DFT results

Compound & Symmetry & Case & Theory & Remark & Result \\
\hline
α-cristobalite SiO2(101) slab bearing 4.9 single silanols (≡Si-OH) per square nanometer of surface & - & band of the Si-O stretch of OH bonded to Si (mixed with the bend of OH bonded to Si; motion of the slab's own bonds; the lower in wavenumber of 2 such; one mode per cell) at the reacting site before the step Zr-O-H* + Hf(NMe2)4 → Zr-O-Hf(NMe2)3* + HNMe2 (earlier: ZrCl4 binds at O-H and loses Cl as HCl, then H2O replaces the grafted group's Cl with OH, releasing HCl (three times)), 1.6 nm² cell & PBEsol & not checked against measurements; rough, from few k-points & in-plane infrared intensity I_x + I_y per cell 120 km/mol \\
ZB indium phosphide & - & He at an interstitial site, in the lowest form on its migration path & PBEsol & a rival form or path lies close; the same calculation in r2SCAN missed its lab check & diagonal component of the isotropic elastic dipole tensor, P_11 = P_22 = P_33 (charge state 0, positive for lattice expansion) 1.6 eV \\
zinc-blende aluminum arsenide & F-43m & C–Si complex (C_As–Si_Al), in its lowest form at each charge & HSE06 & not checked against measurements & relaxation volume ΔV_rel of the 0 charge state -35.7 Å³; biaxial strain coefficient of the formation energy, (001) plane, tensile strain positive, charge state q = 0 177 meV/%; minimum ∂E_form/∂ε over orientations, uniaxial tension along [110] with lateral relaxation, charge state 0 82 meV/%; highest slope of formation energy vs. tensile strain among defect orientations, uniaxial stress along [110], charge 0 91 meV/% \\
antipolar orthorhombic Pbca HfO2 with cation fractions of 6.25% magnesium and 12.5% niobium & - & stress-free, one quasi-random Hf26Nb4Mg2O64 cell & LDA & not checked against measurements & energy referenced to the polar Pca21 structure -13.2 meV per formula unit \\
hexagonal boron nitride & - & Si–vacancy complex (Si_B–V_N), at the measured lattice, charge -1, spin 1/2, about C2 symmetry, nucleus: B with 3 N at 1.40 to 1.44 Å, 4.13 Å from the atom with the most spin, mean of 2 alike & HSE06 & - & boron-11 quadrupole coupling constant (QCC) 3.78 MHz; asymmetry parameter η 0.12; ∫(ρ↑ − ρ↓) dV over the atom's Voronoi cell 0.006 electrons; site-projected net spin of s character (PAW sphere) 0.001 electrons; local p-channel spin population (PAW-sphere projection) 0.004 electrons \\
CHCHCCH* on Pt(111) & - & - & RPBE//rev-vdW-DF2 & the same calculation in rev-vdW-DF2 missed its lab check & ΔE_f [CH4(g)/H2(g) reference] 5.83 eV \\
gaseous SnI2 & - & - & ωB97X-D3(BJ) & - & dipole moment μ 2.44 D \\
gas-phase formation of SiH(CH3)3 and GeH3CH3 from Si(CH3)4 and GeH4 via ligand exchange & - & - & PW6B95-D3(BJ)//ωB97X-D3(BJ) & not checked against measurements & 298 K activation enthalpy for the singlet channel measured from the separated-reactant asymptote 327.7 kJ mol⁻¹ \\